Calculated properties

- monoclinic ordered Hf0.6Ti0.4S2 (space group C2/m, no. 12), nanosheet, 1 layer: rVV10 cleavage energy 0.39 J/m²
- rhombohedral hafnium disulphide (space group R-3m, no. 166), nanosheet, 3 layers: r2SCAN+rVV10 cleavage energy 0.28 J/m²
- monoclinic ordered Hf0.5Zr0.5S0.5Se1.5 (space group Cm, no. 8), nanosheet, 3 layers: rev-vdW-DF2 cleavage energy 0.33 J/m²
- WMoSe2Te2 (space group Cm), sheet, 3 layers: rVV10 cleavage energy 0.46 J/m²
- CrTe2I (space group C2/m), sheet, 2 layers: r2SCAN+D3(BJ) cleavage energy 0.32 J/m²
- monoclinic Pt3Se4Te2 (space group Cm, no. 8), nanosheet, 1 layer: rVV10 cleavage energy 0.56 J/m²
- Sb6SSe3Te5 (space group Cm), sheet, 2 layers: SevenNet-0+D3(BJ) (machine-learned potential) cleavage energy 0.43 J/m²
- orthorhombic ZnSn3O4 (space group Amm2, no. 38), nanosheet, 2 layers: rVV10 cleavage energy 0.43 J/m²
- 2H-SnS2 (space group P-3m1), sheet, 2 layers: r2SCAN+rVV10 cleavage energy 0.28 J/m²
- hexagonal molybdenum ditelluride (space group P6_3mc, no. 186), nanosheet, 1 layer: LDA cleavage energy 0.19 J/m²
- tetragonal V2S (space group P4/nmm, no. 129), nanosheet, 1 layer: LDA cleavage energy 0.59 J/m²
- HfVS2Se2 (space group C2/m), sheet, 2 layers: rVV10 cleavage energy 0.45 J/m²
- monoclinic SnTiHf2S8 (space group C2/m, no. 12), nanosheet, 2 layers: r2SCAN+D3(BJ) cleavage energy 0.35 J/m²
- orthorhombic AlInS3 (space group Cmc2_1, no. 36), nanosheet, 1 layer: rVV10 cleavage energy 0.33 J/m²
- PtOF2 (space group Pca21), sheet, 1 layer: HSE06+D3 cleavage energy 0.23 J/m²
- Bi5SbSe3Te6 (space group Cm), sheet, 2 layers: PET-OMAD-S+D3(BJ) (machine-learned potential) cleavage energy 0.67 J/m²
- TiS2I2 (space group C2/m), sheet, 1 layer: r2SCAN+D3(BJ) cleavage energy 0.22 J/m²
- monoclinic Ta2MnS6 (space group C2/m, no. 12), nanosheet, 2 layers: rVV10 cleavage energy 0.45 J/m²
- monoclinic MgBrAt (space group C2/m, no. 12), nanosheet, 2 layers: r2SCAN+D4+SOC cleavage energy 0.15 J/m²
- CdI2-type hafnium diselenide, nanosheet, 2 layers: PET-MAD-S 1.6+D3(BJ) (machine-learned potential) cleavage energy 0.34 J/m²
- trigonal Hf3S5Te (space group P31m, no. 157), nanosheet, 4 layers: PET-OMat-S+D3(BJ) (machine-learned potential) cleavage energy 0.40 J/m²
- gray arsenic, nanosheet, 2 layers: r2SCAN+D4 (remark: doubtful) cleavage energy 0.34 J/m²
- AuAlClBr3 (space group P1), sheet, 2 layers: PET-OMAD-S+D3(BJ) (machine-learned potential) cleavage energy 0.30 J/m²
- monoclinic TaHf2S4Se2 (space group C2/m, no. 12), nanosheet, 3 layers: r2SCAN+D3(BJ) cleavage energy 0.39 J/m²
- monoclinic CrTa2Se6 (space group C2/m, no. 12), nanosheet, 1 layer: rVV10 cleavage energy 0.41 J/m²
- bismoclite (bismuth chloride oxide), nanosheet, 2 layers: rev-vdW-DF2 cleavage energy 0.39 J/m²
- triclinic HgTeCl (space group P-1, no. 2), nanosheet, 3 layers: r2SCAN+D3(BJ) cleavage energy 0.41 J/m²
- MgWO4 (space group C2/c), sheet, 1 layer: HSE06+D3 cleavage energy 0.31 J/m²
- rhombohedral Te2As2S (space group R-3m, no. 166), nanosheet, 2 layers: rVV10 cleavage energy 0.44 J/m²
- monoclinic MoTaSe3Te (space group Cm, no. 8), nanosheet, 1 layer: r2SCAN+rVV10 cleavage energy 0.34 J/m²
- monoclinic ordered W0.25Mo0.75SeTe (space group Cm, no. 8), nanosheet, 3 layers: r2SCAN+D3(BJ)-ATM cleavage energy 0.40 J/m²
- monoclinic TaSnTiS6 (space group Cm, no. 8), nanosheet, 1 layer: r2SCAN+D3(BJ) cleavage energy 0.37 J/m²